Q: What does r²SCAN give for a Ga atom (bonded to 5 O; 3.91 Å from the defect) at interstitial H (charge -1; as H on metal; nearest metals Ga at 1.6 Å, Ga at 2.1 Å, In at 2.9 Å, Ga at 3.0 Å and Ga at 3.0 Å) in amorphous In-Ga oxide (In:Ga = 1:5) (remark: not checked against measurements; a learned potential made the glass; usually not the lowest form at this charge; without the cell's charged background, about 0.2 eV higher per unit of positive charge; with the core hole its sign may differ)?
A: The initial-state Ga 1s core-level binding energy shift relative to the Ga average in the defect-free film is -0.26 eV and the initial-state Ga 1s core-level binding energy shift relative to the same atom in the defect-free structure is -0.02 eV.

Task: estimate the r²SCAN result for a Ga atom (neighbours O at 1.83, 1.86 and 1.87 Å; H at 1.55 Å; nearest metal Ga at 3.04 Å; 1.55 Å from the defect) at an O vacancy with one H 2.9 Å away (charge -1; as H on metal; the missing O was bonded to 3 Ga; the metals nearest to the vacant site are Ga at 1.3 Å, Ga at 1.6 Å, Ga at 2.6 Å, Ga at 3.5 Å and Ga at 3.5 Å) in a-Ga2O3 (remark: not checked against measurements; a learned potential made the glass; metals trap two of the electrons; without the cell's charged background, about 0.2 eV higher per unit of positive charge; with the core hole its sign may differ).
Answer: initial-state Ga 1s core-level binding energy shift relative to the Ga average in the defect-free film 0.20 eV and initial-state Ga 1s core-level binding energy shift relative to the same atom in the defect-free structure 0.12 eV